According to PET-OMat-S (machine-learned potential), Sr2FeOsO6 (Fm-3m) has a lowest optical phonon at the zone centre (negative if imaginary) of -101.2 cm⁻¹.

According to r²SCAN, LaNbO4 (P-4m2, tetragonal) (constrained to the YNbO4 lattice) has a lowest optical phonon at the zone centre (negative if imaginary) of -231.5 cm⁻¹.

According to GGA-PBE, CdSc2O4 (Fd-3m, cubic) has a lowest optical phonon at the zone centre (negative if imaginary) of 120.7 cm⁻¹.

At the GGA-PBEsol level, YLu3Ni4Sb4 (P-43m, cubic) (at 6 GPa) shows a lowest optical phonon at the zone centre (negative if imaginary) of 91.75 cm⁻¹.

At the PBE+D3(BJ) level, tetragonal BiOCl shows a lowest optical phonon at the zone centre (negative if imaginary) of 69.65 cm⁻¹, a mean electronic relative permittivity of 6.154, a long-wavelength refractive index (mean over directions) of 2.481 and a birefringence (extraordinary less ordinary index) of -0.276. Measurements on BiOCl (P4/nmm) find a refractive index of 2.15 (tetragonal, E0_1 type, at 589 nm) and a size of the birefringence of 0.03 (bismoclite, at 589 nm).

At the GGA-PBEsol level, CoSe (P63/mmc) (at 6 GPa) shows a lowest optical phonon at the zone centre (negative if imaginary) of 113.8 cm⁻¹.

According to GGA-PBEsol, IrO2 (P42/mnm) (-1% uniaxial strain along [001]) has a lowest optical phonon at the zone centre (negative if imaginary) of 173.1 cm⁻¹.

At the revPBE level, InBSb2 (P3m1, trigonal) shows a lowest optical phonon at the zone centre (negative if imaginary) of 36.68 cm⁻¹.

According to DFT-LDA, Hg3S2Se (I-4m2, tetragonal) has a lowest optical phonon at the zone centre (negative if imaginary) of 20.79 cm⁻¹.

At the GGA-PBEsol level, MgZn2SSe2 (P3m1, trigonal) (constrained to the CdZn2SSe2 lattice) shows a lowest optical phonon at the zone centre (negative if imaginary) of 48.27 cm⁻¹, a mean electronic relative permittivity of 6.167, a long-wavelength refractive index (mean over directions) of 2.483 and a birefringence (extraordinary less ordinary index) of -0.086.

According to GGA-PBEsol, SnSiO4 (Cmmm) (+1% biaxial strain in the (001) plane, other dimensions held) has a lowest optical phonon at the zone centre (negative if imaginary) of 146.1 cm⁻¹ and a mean electronic relative permittivity of 4.157.

According to GGA-PBE, GaAlO3 (R-3c) has a lowest optical phonon at the zone centre (negative if imaginary) of -165.6 cm⁻¹.

According to PBE+D3(BJ), WAs2 (I4/mmm) has a lowest optical phonon at the zone centre (negative if imaginary) of 139.5 cm⁻¹.

According to GGA-PBEsol, alpha-Ga2O3 (R-3c, rhombohedral) (ε_biax = -2% in the (0001) plane) has a lowest optical phonon at the zone centre (negative if imaginary) of 156.6 cm⁻¹.

At the PET-OMat-S (machine-learned potential) level, MnFeB8 (C2/m, monoclinic) shows a lowest optical phonon at the zone centre (negative if imaginary) of 224.0 cm⁻¹.

At the GGA-PBEsol level, a two-dimensional (2D) nanosheet of ZrPtS2Se2 (both in-plane lattice constants changed by +0.75%) shows a lowest optical phonon at the zone centre (negative if imaginary) of 75.07 cm⁻¹.

According to SevenNet-l3i5 (machine-learned potential), ScBi2AlO6 (R3, rhombohedral) has a lowest optical phonon at the zone centre (negative if imaginary) of 76.74 cm⁻¹.

According to PET-OMAD-S+D3(BJ) (machine-learned potential), β-cristobalite SiO2 (Fd-3m, cubic) (+1% (111) biaxial strain, out-of-plane dimension fixed) has a lowest optical phonon at the zone centre (negative if imaginary) of -47.24 cm⁻¹.

According to vdW-DF2, CaSrO4 (I422, tetragonal) (uniaxial [001] strain of +1.5%) has a lowest optical phonon at the zone centre (negative if imaginary) of 165.9 cm⁻¹.

According to r²SCAN, TaNbO5 (Pm, monoclinic) (ε_biax = +2.4% in the (001) plane) has a lowest optical phonon at the zone centre (negative if imaginary) of -350.1 cm⁻¹.

At the GGA-PBEsol level, Ba2ZrTiO6 (Fm-3m) (+1% biaxial strain in the (001) plane) shows a lowest optical phonon at the zone centre (negative if imaginary) of 59.07 cm⁻¹.

At the Stillinger-Weber (force field) level, Cd5S2SeTe2 (R3m) (-0.75% uniaxial strain along [0001]) shows a lowest optical phonon at the zone centre (negative if imaginary) of 36.24 cm⁻¹.

At the Stillinger-Weber (force field) level, Cd2HgSeTe2 (I-4m2) shows a lowest optical phonon at the zone centre (negative if imaginary) of 53.89 cm⁻¹.

At the GGA-PBEsol level, Be3ZnO4 (I-42m) (+1% biaxial strain in the (001) plane) shows a lowest optical phonon at the zone centre (negative if imaginary) of 245.9 cm⁻¹, a mean electronic relative permittivity of 3.487, a long-wavelength refractive index (mean over directions) of 1.867 and a birefringence (extraordinary less ordinary index) of -0.008.